Calculated properties

According to GAM, the (010) surface of Au3GaSn (P21/m) (8.4 Å film) has a work function φ of 4.4 eV.